hexagonal zirconium nitride (P6₃/mmc), uniaxial [11̄00] strain of -3%, laterally clamped / DFT (PBE) / lowest zone-center optical phonon frequency (negative if imaginary) 176.0 cm^-1
rhombohedral ordered Si₀.₅Ge₀.₃Sn₀.₂ (R3m), (0001) in-plane biaxial strain of +1.5%, no out-of-plane cell relaxation / DFT (PBE) / ⟨dNN⟩ 2.468 Å / shortest Sn nearest-neighbour distance 2.577 Å / d_max from Sn to its first coordination shell 2.696 Å